First-principles data

| Crystal | Theory | Formation energy per atom [eV atom⁻¹] |
|---|---|---|
| L21 AlCu2Mn | DFT (PBEsol) | -0.08 |